PdCuZnAl (F-43m, no. 216); HSE; calculated band-gap energy 0.00 eV
PtPd3Te8 (C2/m, no. 12), P atom occupying a Te lattice site (site 2 of 3), on 1 of 24 sublattice sites; PET-OMat-S (machine-learned potential); energy of substitution 0.74 eV